Simulation summary

According to DFT (r2SCAN), tungsten iron carbide (W₂Fe₆C) (Pmmm, no. 47) has a formation energy per atom of 0.07 eV/atom.
At the DFT (r2SCAN) level, aluminum carbide (Al₃C) (P6₃22, no. 182) shows a formation energy per atom of 0.27 eV/atom.
At the DFT (r2SCAN) level, TaNbC2 (P63/mmc) shows a formation energy per atom of -0.62 eV/atom.
At the r²SCAN+rVV10 level, Hf₂Si₃Bi₂ (Pmm2, no. 25) shows a formation energy per atom of -0.32 eV/atom.
According to r²SCAN+rVV10, ordered In₀.₂Al₀.₈As (P2₁, no. 4) has a formation energy per atom of -0.56 eV/atom.
According to r²SCAN+U, zinc nickel oxide (ZnNiO₃) (R-3, no. 148) has a formation energy per atom of -1.12 eV/atom.
According to DFT (r2SCAN), sodium terbium hafnium oxide (Na₃TbHfO₅) (Fddd, no. 70) has a formation energy per atom of -2.91 eV/atom.
According to r²SCAN+rVV10, Al₃PS₆ (P31m, no. 157) has a formation energy per atom of -0.95 eV/atom.